Calculated properties

We ran PBEsol+D3(BJ) on a neutral Zn-on-Hg antisite in HgZn$_{3}$STe$_{3}$ (Amm2, No. 38) (supercell size: 32 atoms, reference: pure elements) (remark: doubtful: it includes the strain energy of another functional's geometry) and found that its defect formation enthalpy ΔH$_{f}$ is -0.41 eV.